Calculated properties

SnSeS in I212121 / HSE12s (remark: doubtful: it includes the strain energy of another functional's geometry) / mixing energy relative to SnSe2 and SnS2 in the I-42d structure 2.557 meV atom⁻¹